Within r2SCAN+U, Br₅KU in C2/c, #15 is found to have a mean atomic volume of 40 A^3/atom.